compound  symmetry  case  functional  remark  ΔE_f [eV]
AlB₅N₃P₃  #8  neutral V_B (site 5 of 5), 36 atoms per supercell, pure elements as reference  PBEsol+D3  doubtful: it includes the strain energy of another functional's geometry  1.55
GaAl₂Sb₃  #8  neutral V_Ga, 36 atoms per supercell, pure elements as reference  PBEsol  doubtful  2.26
Cu₂GaAlO₄  #164  neutral V_Cu, 32 atoms per supercell, pure elements as reference  AM05  doubtful: it includes the strain energy of another functional's geometry  1.23
Ga₂AlAs₃  #156  neutral As_Al, 24 atoms per supercell, pure elements as reference  r²SCAN  doubtful: it includes the strain energy of another functional's geometry  2.67
Ge₅SiN₈  #6  neutral V_N (site 3 of 8), 28 atoms per supercell, pure elements as reference  LDA  doubtful: it includes the strain energy of another functional's geometry  3.15
YSc₅N₆  #12  neutral Nᵢ, 24 atoms per supercell, pure elements as reference  PBE  -  2.94
Th₂Ga  #140  neutral V_Ga, 24-atom simulation cell, Th-rich chemical potentials  PBEsol  -  0.88
Sc₅InN₆  #12  neutral V_N (next to 1 In and 5 Sc), 36 atoms per supercell, pure elements as reference  PET-OMAD-S (machine-learned potential)  -  2.95